Simulation summary

At the derived from HSE06 and from an estimate of the branch point (r2SCAN+rVV10) level, SrCdPF (P4/nmm) shows a shifted height of the branch point above the valence-band top of 0.2 eV.
According to r2SCAN+rVV10, P6/mmm NdGa2(0001) on F-43m GaSb(111)A, fit 3 (remark: this method failed a lab check: work of separation) has a work of separation of 2.45 J/m².